Simulation summary

Within r2SCAN+U, Mo2O5 in C2/c, monoclinic is found to have a net moment of 0.00 μB/atom.